WTa (space group Cmme, orthorhombic) by r2SCAN meta-GGA -> ε2^inter(3 eV) 18, ε2^inter(5 eV) 17
Ti4C3P (space group P63/mmc) by r2SCAN meta-GGA -> ε2^inter(3 eV) 15, ε2^inter(5 eV) 11
Ca3LaPt8 (space group P3m1) by r2SCAN meta-GGA -> ε2^inter(0.5 eV) 45, ε2^inter(0.75 eV) 49, ε2^inter(1 eV) 42, ε2^inter(1.25 eV) 36, ε2^inter(1.5 eV) 28, ε2^inter(2 eV) 18
Ga₂IrRhBa (space group I-4m2, tetragonal) by r2SCAN meta-GGA -> ε2^inter(3 eV) 9.8, ε2^inter(5 eV) 6.4
AlCrSi (space group Fdd2, orthorhombic) by r2SCAN meta-GGA -> ε2^inter(0.5 eV) 16, ε2^inter(0.75 eV) 12, ε2^inter(1 eV) 19, ε2^inter(1.25 eV) 26, ε2^inter(1.5 eV) 21, ε2^inter(2 eV) 16
In₂Ir₂Co₂MnTi (space group P-4m2, tetragonal) by r2SCAN meta-GGA -> ε2^inter(0.5 eV) 21, ε2^inter(0.75 eV) 17, ε2^inter(1 eV) 20, ε2^inter(1.25 eV) 26, ε2^inter(1.5 eV) 21, ε2^inter(2 eV) 27
ordered Hf₀.₅Zr₀.₅PS (space group Imm2, orthorhombic) by r2SCAN meta-GGA -> ε2^inter(0.5 eV) 16, ε2^inter(0.75 eV) 9.0, ε2^inter(1 eV) 6.8, ε2^inter(1.25 eV) 4.9, ε2^inter(1.5 eV) 4.1, ε2^inter(2 eV) 4.2
Sr2PdAg3Zn4 (space group P-4m2) by r2SCAN meta-GGA -> ε2^inter(0.5 eV) 103, ε2^inter(0.75 eV) 52, ε2^inter(1 eV) 34, ε2^inter(1.25 eV) 25, ε2^inter(1.5 eV) 19, ε2^inter(2 eV) 8.5
Pd₂AgTe₄ (space group Fd-3m, cubic) by r²SCAN+rVV10 -> ε2^inter(3 eV) 7.9, ε2^inter(5 eV) 4.6
In₄IrBa (space group Pmma, orthorhombic) by r2SCAN meta-GGA -> ε2^inter(0.5 eV) 20, ε2^inter(0.75 eV) 19, ε2^inter(1 eV) 22, ε2^inter(1.25 eV) 29, ε2^inter(1.5 eV) 36, ε2^inter(2 eV) 27
Co3PdN (space group Pm-3m) by r2SCAN meta-GGA -> ε2^inter(0.5 eV) 24, ε2^inter(0.75 eV) 32, ε2^inter(1 eV) 30, ε2^inter(1.25 eV) 29, ε2^inter(1.5 eV) 28, ε2^inter(2 eV) 25
TiRuPt (space group Cm) by r2SCAN meta-GGA -> ε2^inter(3 eV) 31, ε2^inter(5 eV) 9.0
antiperovskite Lu3InN (space group Pm-3m) by r2SCAN meta-GGA -> ε2^inter(3 eV) 18, ε2^inter(5 eV) 8.3
Pd2MnSn (space group Fm-3m) by r2SCAN meta-GGA -> ε2^inter(0.5 eV) 17, ε2^inter(0.75 eV) 12, ε2^inter(1 eV) 8.9, ε2^inter(1.25 eV) 5.4, ε2^inter(1.5 eV) 9.4, ε2^inter(2 eV) 6.9
Nb3Te4 (space group P63/m) by r²SCAN+rVV10 -> ε2^inter(3 eV) 11, ε2^inter(5 eV) 12
La2IrPdP2 (space group P-6m2) by r2SCAN meta-GGA -> ε2^inter(3 eV) 15, ε2^inter(5 eV) 8.2